Calculated properties

uncovered (0001) face of ruthenium, surface Ru atom (bonded to 9 Ru, and to Al of the adsorbate; level with the adsorbate-free surface's top heavy atom; one of 2 alike) beside reacted AlMeCl2 (split into CH3AlCl (on Ru) and Cl (on Ru)), θ = 0.99 nm⁻² by r2SCAN on r2SCAN+rVV10 geometries (remark: other products may be lower) -> Bader charge of Ru (ground state) -0.42 e, Bader charge of Ru (with the core hole, counting its charge) -0.64 e, range of the initial-state Ru 3d5/2 shifts over the like atoms (highest less lowest) 0.07 eV
(110)-oriented silicon with hydrogen surface termination outside the reaction site, band of the bend of SiH bonded to three Si (4 modes per cell) at the reacting site before the step Cl* + H* → HCl(g) (at two bonded surface atoms (Ge-Cl and Ge-H)), simulation cell of 1.3 nm² by r2SCAN+rVV10 -> harmonic wavenumber of the band's lowest mode 611 cm-1, harmonic wavenumber of the band's highest mode 639 cm-1
bare Cu(111) vs. the (0001) face of β-Si$_{3}$N$_{4}$ with 6.0 OH and 6.0 NH per nm², initial uptake of HfCl4 after the inhibitor bis(dimethylamino)dimethylsilane (100 Pa; a layer with a one-molecule gap in each cell wherever it stays), precursor supplied at 10 Pa by transition-state theory on rev-vdW-DF2//r2SCAN+rVV10 (no better than guessing on published processes) (remark: this method missed its lab check on sticking probabilities; first steps on ideal surfaces, not a film's selectivity; the limits are for a further step that takes 1 s or no time; the slab has a lower form; this approach missed its lab check on selectivity; uptake on hydroxylated Si3N4 is rough) -> lower limit of log10 of the uptake rate on Cu(111) over that on hydroxylated Si3N4 (150 °C) -8.8, lower limit of log10 of the uptake rate on Cu(111) over that on hydroxylated Si3N4 (250 °C) -1.8, lower limit of log10 of the uptake rate on Cu(111) over that on hydroxylated Si3N4 (350 °C) -3.3, upper limit of log10 of the uptake rate on Cu(111) over that on hydroxylated Si3N4 (150 °C) 9.2, upper limit of log10 of the uptake rate on Cu(111) over that on hydroxylated Si3N4 (250 °C) 8.4, upper limit of log10 of the uptake rate on Cu(111) over that on hydroxylated Si3N4 (350 °C) 7.7
initially clean anatase TiO$_{2}$(101) after adsorption of 2.6 HF/nm², reaction HF(g) → HF(surface, split or whole), cell area 1.16 nm² by rev-vdW-DF2//r2SCAN+rVV10 (remark: not checked against measurements) -> mean reaction energy (from zero up to this coverage) -1.14 eV, mean reaction energy (from 1.7 per nm² up to this coverage) -1.17 eV